BiNbC2 (space group #186), 1 GPa | PBE+D3(BJ) | cell parameter a: 3.446 Å | lattice parameter c: 14.00 Å | ρ: 7.518 g/cm³ | mean nearest-neighbour distance: 2.113 Å | minimum distance from C to its nearest neighbors: 2.050 Å | d_max from C to its first coordination shell: 2.297 Å
β-LiAl (space group #227) | DFT-PBE | lowest zone-centre optic mode frequency (negative when imaginary): 266.7 cm^-1
YScIn2N4 (space group #123) | PET-OMAD-S (machine-learned potential) | volume: 12.7 Å3/atom
Al3P2As (space group #44) | PET-OMat-S (machine-learned potential) | bulk modulus B_0: 77 GPa
Sn3GeS2Se6 (space group #164) | PET-OMat-S+D3(BJ) (machine-learned potential) | bulk modulus B_0: 29 GPa
Cu2ZnO4 (space group #141), -1% equibiaxial strain in (100) | DFT-PBEsol | lattice parameter c: 10.29 Å | ρ: 5.669 g/cm³ | mean nearest-neighbour distance: 1.853 Å | minimum distance from Cu to its nearest neighbors: 1.833 Å | d_max from Cu to its first coordination shell: 1.837 Å | strain perpendicular to the (100) plane: 0.528 %
BaSr3Pb4 (space group #8), -0.5% equibiaxial strain in (001) | DFT-PBE | d_max from Pb to its first coordination shell: 3.870 Å | strain perpendicular to the (001) plane: 0.279 %
TiMo2 (space group I4/mmm) | DFT-PBE (remark: without LO-TO splitting) | highest-frequency Γ mode without LO–TO splitting: 256 cm^-1
Mg2Sn2S3Se (space group #6) | rev-vdW-DF2 (remark: doubtful: it includes the strain energy of another functional's geometry) | enthalpy of formation: -0.92 eV atom⁻¹
GeSi2O6 (space group #21), 3 GPa | SevenNet-0 (machine-learned potential) | volume: 14.5 Å3/atom
TaSiC2 (space group #160) | PET-OMat-S (machine-learned potential) | volume: 12.4 Å3/atom
PtAg3 (space group Pm-3m), +0.75% biaxial strain in the (001) plane | EAM (force field) (remark: without LO-TO splitting) | highest-frequency Γ mode without LO–TO splitting: 192 cm^-1
ScLuTa2O8 (space group P2) | MACE-MPA-0 (machine-learned potential) | bulk modulus B_0: 159 GPa
Hg2BrI (space group #107), +3% (110) biaxial strain, out-of-plane dimension fixed | DFT-PBEsol (remark: without LO-TO splitting) | highest-frequency Γ mode without LO–TO splitting: 184 cm^-1
alpha-ThSi2-type LaSi2 | DFT-PBEsol | volume: 21.0 Å3/atom
ScGa2AlO6 (space group Cm) | DFT-PBEsol (remark: doubtful) | hole conductivity effective mass (directional harmonic mean): 4.325 m0